Simulation summary

- the gas-phase oxidative addition RuH2(PF3)3 + NH3 → RuH3(NH2)(PF3)3: r²SCAN-D4 on a saddle from the learned potential OrbMol-v2 (remark: not checked against measurements; DFT didn't confirm this saddle) electronic energy of the transition state with respect to the separated reactants, triplet pathway 268.6 kJ/mol
- insertion reaction Ta(CH₃)₃Cl₂ + SiCl₂ → Ta(SiCl₂CH₃)(CH₃)₂Cl₂ in the gas phase: r²SCAN-D4 on a saddle from the learned potential OrbMol-v2 (remark: not checked against measurements; DFT didn't confirm this saddle) Eel(TS) − ΣE_el(isolated reactants) for the singlet path -15.4 kJ/mol
- gas-phase silylation NbH3Cp2 + SiH4 → NbH3(SiH3)Cp + CpH: PW6B95-D3(BJ) on a saddle from the learned potential OrbMol-v2 (remark: not checked against measurements; DFT didn't confirm this saddle) Eel(TS) − ΣE_el(isolated reactants) for the singlet path 217.7 kJ/mol
- the gas-phase insertion Pt(CH3)3Cp + SiCl2 → Pt(SiCl2CH3)(CH3)2Cp: PBE0-D3(BJ) on a saddle from the learned potential OrbMol-v2 (remark: not checked against measurements; DFT didn't confirm this saddle) Eel(TS) − ΣE_el(isolated reactants) for the singlet path 62.3 kJ/mol